Mg in place of one Zr atom 4.3 Å below the Si-terminated ZrSi2(021) surface, axes c < a < b by rev-vdW-DF2 → height of Mg above the clean surface's top atoms -4.31 Å, displacement of Mg from the lattice site 0.06 Å, distance from Mg to the nearest Si 2.72 Å, Bader charge of Mg 1.56 e, largest displacement of a host atom 0.03 Å